Simulation summary

La$_2$AgZn$_4$Ge$_3$ in P$\bar{4}$m2 by r²SCAN -> 5d-projected local density of states at the Fermi level per eV per lanthanum atom 0.45, 4f-projected local density of states at the Fermi level per eV per lanthanum atom 0.062, 4d-projected local density of states at the Fermi level per eV per silver atom 0.035, 3d-projected local density of states at the Fermi level per eV per zinc atom 0.006, 4s-projected local density of states at the Fermi level per eV per germanium atom 0.020, 4p-projected local density of states at the Fermi level per eV per germanium atom 0.13
SrBi$_2$Sb in P4/mmm by r2SCAN+rVV10 -> 4d-projected local density of states at the Fermi level per eV per strontium atom 0.23, 6s-projected local density of states at the Fermi level per eV per bismuth atom 0.035, 6p-projected local density of states at the Fermi level per eV per bismuth atom 0.47, 5s-projected local density of states at the Fermi level per eV per antimony atom 0.045, 5p-projected local density of states at the Fermi level per eV per antimony atom 0.49
ScTi$_2$ in Cmcm by r²SCAN -> 3d-projected local density of states at the Fermi level per eV per scandium atom 0.39, 3d-projected local density of states at the Fermi level per eV per titanium atom 0.29
La$_2$Rh$_4$SnAs$_3$ in P$\bar{4}$m2 by r²SCAN -> 5d-projected local density of states at the Fermi level per eV per lanthanum atom 0.74, 4f-projected local density of states at the Fermi level per eV per lanthanum atom 0.11, 4d-projected local density of states at the Fermi level per eV per rhodium atom 0.84, 5s-projected local density of states at the Fermi level per eV per tin atom 0.10, 5p-projected local density of states at the Fermi level per eV per tin atom 0.39, 4s-projected local density of states at the Fermi level per eV per arsenic atom 0.045
Mg5GaSn in P4/mmm by r²SCAN -> 4s-projected local density of states at the Fermi level per eV per gallium atom 0.055, 4p-projected local density of states at the Fermi level per eV per gallium atom 0.14, 5s-projected local density of states at the Fermi level per eV per tin atom 0.031, 5p-projected local density of states at the Fermi level per eV per tin atom 0.17
SrAg$_6$Zn$_2$ in P4/mmm by r²SCAN -> 4d-projected local density of states at the Fermi level per eV per strontium atom 0.72, 4d-projected local density of states at the Fermi level per eV per silver atom 0.036, 3d-projected local density of states at the Fermi level per eV per zinc atom 0.006
CrFe$_4$Pt in F$\bar{4}$3m by r²SCAN -> 3d-projected local density of states at the Fermi level per eV per chromium atom 0.42, 3d-projected local density of states at the Fermi level per eV per iron atom 0.48, 5d-projected local density of states at the Fermi level per eV per platinum atom 0.23
LaNi$_9$Si$_3$ in C2/m by r²SCAN -> 5d-projected local density of states at the Fermi level per eV per lanthanum atom 0.33, 4f-projected local density of states at the Fermi level per eV per lanthanum atom 0.045, 3d-projected local density of states at the Fermi level per eV per nickel atom 0.65, 3p-projected local density of states at the Fermi level per eV per silicon atom 0.31
LaCdTl in P6$_3$/mmc by r²SCAN -> 5d-projected local density of states at the Fermi level per eV per lanthanum atom 0.81, 4f-projected local density of states at the Fermi level per eV per lanthanum atom 0.075, 4d-projected local density of states at the Fermi level per eV per cadmium atom 0.014, 6s-projected local density of states at the Fermi level per eV per thallium atom 0.010, 6p-projected local density of states at the Fermi level per eV per thallium atom 0.44
CaNiCu$_2$Ga$_4$ in R$\bar{3}$m by r²SCAN -> 3d-projected local density of states at the Fermi level per eV per calcium atom 0.31, 3d-projected local density of states at the Fermi level per eV per nickel atom 0.44, 3d-projected local density of states at the Fermi level per eV per copper atom 0.093, 4s-projected local density of states at the Fermi level per eV per gallium atom 0.041, 4p-projected local density of states at the Fermi level per eV per gallium atom 0.31
Ba$_3$Bi$_2$ThO$_9$ in P$\bar{3}$m1 by r²SCAN -> 5d-projected local density of states at the Fermi level per eV per barium atom 0.00, 6s-projected local density of states at the Fermi level per eV per bismuth atom 0.050, 6p-projected local density of states at the Fermi level per eV per bismuth atom 0.007, 6d-projected local density of states at the Fermi level per eV per thorium atom 0.008, 5f-projected local density of states at the Fermi level per eV per thorium atom 0.017, 2p-projected local density of states at the Fermi level per eV per oxygen atom 0.025
Sc4RuGa3 in Pmm2 by r²SCAN -> 3d-projected local density of states at the Fermi level per eV per scandium atom 0.80, 4d-projected local density of states at the Fermi level per eV per ruthenium atom 0.48, 4s-projected local density of states at the Fermi level per eV per gallium atom 0.022, 4p-projected local density of states at the Fermi level per eV per gallium atom 0.34